{"compound": "alpha-Al2O3", "space_group": "R-3c", "system": "C on Al's site next to Mg on Al's site, charge +3, C1 symmetry", "method": "HSE06 at r²SCAN's lattice", "remark": "the ground state's spin is unsure", "mean separation of the defect's carbon atom from 3 neighbouring oxygen atoms [angstrom]": 1.289}